First-principles data

Compound & Space group & Functional & Remark & Magnetization M [μB per atom] \\
\hline
BaRuRhN & Pmmm & r²SCAN & - & 0.00 \\
Ca2NI & R-3m & r2SCAN+rVV10 & - & 0.00 \\
Li2SiS3 & Cmc2_1 & HSE & - & 0.00 \\
AgBiSbAs5P8 & P2_1/m & r²SCAN & - & 0.00 \\
Li2AlBS4 & I-4 & r²SCAN & - & 0.00 \\
ScZr2O5Br & P2_1/c & r2SCAN+D4 & - & 0.00 \\
Nb5Pd4As4 & I4/m & r²SCAN & - & 0.00 \\
AuIn4 & P4/mcc & r2SCAN+rVV10 & - & 0.00 \\
t-tellurium & - & r2SCAN+D4 & - & 0.00 \\
Rb2Na2BeP2 & R-3m & r²SCAN & - & 0.00 \\
CaYNiH5 & Imm2 & r²SCAN & - & 0.00 \\
ZrBi2 & I4/mcm & r²SCAN & - & 0.00 \\
CuSn & P6/mmm & GGA-PBE & - & 0.00 \\
TiMnFeCo & F-43m & r²SCAN & - & 1.26 \\
BaZnPb3 & Pm-3m & r²SCAN & - & 0.00 \\
Ca3Tb2Si3O12 & Ia-3d & r²SCAN & 4f moments left out & 0.00 \\